HSE06 predicts that gadolinium incorporated on the tungsten sublattice in Ba3W2O9 [R-3c, no. 167] (1 in 4) (remark: doubtful) has a calculated largest energy gap near the Fermi level of 2.428 eV.
HSE06 predicts that Ca6Sn2O [Fm-3m, no. 225] has a calculated largest energy gap near the Fermi level of 0.666 eV and a calculated occupied-unoccupied gap of 0.666 eV.